Computed values

Q: What does DFT (r2SCAN) give for orthorhombic La2TiO5?
A: The highest phonon frequency is 849 cm-1, the highest longitudinal phonon frequency at gamma is 849 cm-1, the mean phonon frequency is 318 cm-1, the Debye temperature of the mean phonon frequency is 610 K, the widest phonon gap is 58 cm-1 and the zero point energy is 59.1 meV/atom.